First-principles data

crystal, case, functional, remark, ΔG⦵ at 25 °C [kJ mol⁻¹]
"aqueous conversion of [NbO(C2H3O2)(OH)3(H2O)]⁻ (octahedral, singlet, ligand bound by 1 carboxyl O) to [NbO(C2H3O2)(OH)3]⁻ (square pyramidal, singlet, ligand bound by 1 carboxyl O)", "balanced by liquid water; ligand, in any protonation state: acetate", ωB97M-V/SMD//B3LYP-D4 with 12 explicit outer waters and a learned potential's vibrations, not checked against measurements; unsure by about 10 kJ/mol, 5.0
"the aqueous conversion of [Bi(HO2)(OH)(H2O)3]⁺ (roughly square pyramidal, singlet, ligand bound by 1 O, protonated at O) to [Bi(HO2)(OH)(H2O)2]⁺ (seesaw, singlet, ligand bound by 1 O, protonated at O)", "balanced by liquid water; ligand, in any protonation state: peroxide", ωB97M-V/SMD//B3LYP-D4 with no outer waters, not checked against measurements, -7.0
"aqueous conversion of [ZrCl(H2O)7]³⁺ (dodecahedral, singlet) to [ZrCl(H2O)6]³⁺ (capped trigonal prismatic, singlet)", mass-balanced with liquid-phase water, r2SCAN-D4/SMD//B3LYP-D4 with no outer waters, not checked against measurements, 14.1
"aqueous conversion of [Fe(NH3)(H2O)5]²⁺ (octahedral, quintet) to [Fe(NH3)(H2O)4]²⁺ (trigonal bipyramidal, quintet)", mass-balanced with liquid-phase water, LC-ωPBE-D3(BJ)/SMD//B3LYP-D4 with no outer waters, not checked against measurements, 7.8
"aqueous conversion of [Cu(C2O4)(H2O)]⁻ (distorted T-shaped, singlet, ligand bound by 2 carboxyl O) to [Cu(C2O4)(H2O)2]⁻ (T-shaped, singlet, ligand bound by 1 carboxyl O)", "balanced by liquid water; ligand, in any protonation state: oxalate", r2SCAN-D4/SMD//B3LYP-D4 with no outer waters, not checked against measurements, 17.6
"aqueous conversion of [Hf(NO2)(OH)3(H2O)3] (capped octahedral, singlet, ligand bound by 1 O) to [Hf(NO2)(OH)3(H2O)2] (octahedral, singlet, ligand bound by 1 O)", "balanced by liquid water; ligand, in any protonation state: nitrite", ωB97M-V/SMD//B3LYP-D4 with 12 explicit outer waters and a learned potential's vibrations, not checked against measurements; unsure by about 10 kJ/mol, 0.0
"aqueous conversion of [Hf(C2H3O2)2(OH)2(H2O)2] (pentagonal bipyramidal, singlet, ligand bound by 3 carboxyl O) to [Hf(C2H3O2)2(OH)2(H2O)2] (octahedral, singlet, ligand bound by 2 carboxyl O)", "ligand, in any protonation state: acetate", PBE0-D3(BJ)/SMD//B3LYP-D4 with no outer waters, not checked against measurements, -9.5
"the aqueous conversion of [Ni(SO4)(H2O)5] (octahedral, triplet, ligand bound by 1 sulfuryl O) to [Ni(SO4)(H2O)4] (octahedral, triplet, ligand bound by 2 sulfuryl O)", "balanced by liquid water; ligand, in any protonation state: sulfate", LC-ωPBE-D3(BJ)/SMD//B3LYP-D4 with no outer waters, not checked against measurements, 12.4